{"compound": "Ba2BiTaO6", "space_group": "Pm", "system": "neutral V_Ba, 30-atom supercell, referenced to the pure elements", "method": "MACE-MPA-0 (machine-learned potential)", "formation energy E_f [eV]": 5.07}
{"compound": "InGaNAs(11-20) slab", "space_group": "P3m1", "system": "slab thickness = 7.5 Å", "method": "DFT-LDA", "remark": "doubtful: it includes the strain energy of another functional's geometry", "E_surf [J/m²]": 0.65}
{"compound": "PbCdSeTe", "space_group": "R3m", "method": "PET-OMat-S (machine-learned potential)", "remark": "without LO-TO splitting", "highest Γ-point phonon frequency [1/cm]": 126}
{"compound": "TaNbN2", "space_group": "P-6m2", "method": "r2SCAN meta-GGA", "near-Fermi-level density of states (DOS, window half-width ≈ 0.4 eV) [states/eV per atom]": 0.067}